Crystal	Space group	Theory	Volume [Å³/atom]
InGaS₃	R3c, no. 161	PET-OMat-S+D3(BJ) (machine-learned potential)	20.1